DFT results

1. SrMg3SnN4 (space group Cm), +2.25% biaxial strain in the (001) plane: rMS-RPBEl calculated energy band gap 1.03 eV
2. CaMg2Se3 (space group Immm): hybrid DFT (HSE06) calculated smallest valence-to-conduction band gap at the same k-point 3.127 eV